| Crystal | Symmetry | Method | 450 nm reflectance [%] | 550 nm reflectance [%] | 633 nm reflectance [%] | 650 nm reflectance [%] |
|---|---|---|---|---|---|---|
| Y₃Mg₂Ga | #164 | r2SCAN | 55 | 53 | 53 | 53 |
| Sr₂NiRhGe₂ | #72 | r2SCAN+rVV10 | 36 | 45 | 55 | 56 |
| YMg₂Ga₄ | #15 | r2SCAN | 59 | 56 | 56 | 56 |
| NdPt₂ | #227 | r2SCAN | 58 | 63 | 60 | 59 |
| SrP2 | P21/m | r2SCAN | 28 | 25 | 27 | 28 |
| BaMgIn₂Ga | #119 | r2SCAN | 58 | 59 | 61 | 60 |
| SrSc₄Al₅ | #123 | r2SCAN | 58 | 60 | 57 | 58 |
| Zr2NbIr9 | P4/mmm | r2SCAN | 60 | 54 | 50 | 50 |
| FePt₂Ag | #166 | r2SCAN | 53 | 61 | 68 | 68 |
| La₂Au₃GaGe₄ | #115 | r2SCAN | 57 | 57 | 58 | 58 |
| HoMgIn | #189 | r2SCAN | 56 | 60 | 62 | 62 |
| Ti3Si | P63/mmc | r2SCAN | 53 | 58 | 57 | 56 |